Computed values

formula	space group	system	method	remark	result
TiFe6Ge4Si2	P6/mmm	-	DFT (LDA)	doubtful: it includes the strain energy of another functional's geometry	heat of formation -0.41 eV/atom
CrS	P63/mmc	+2.4% biaxial strain in the (0001) plane	WC	-	net magnetic moment μ 0.00 Bohr magnetons per atom